DFT results

GGA-PBE run on CdScInO4 (R3m), (11-20) surface, 5.2 Å film finished: EA = 4.05 eV
r²SCAN run on Si12C10SnGe (Amm2, no. 38) finished: calculated electronic band gap = 0.00 eV
MACE-MPA-0 (machine-learned potential) run on 2H delafossite CuAlO2, (11-20) face, 5.8 Å thick layer finished: surface energy γ = 1.17 J/m^2
GGA-PBE run on HfTa2C3 (P2/m, no. 10), neutral V_C defect (site 3 of 4), 24-atom cell, μ_i = μ_i(pure element) (remark: doubtful: it includes the strain energy of another functional's geometry) finished: formation enthalpy = 1.22 eV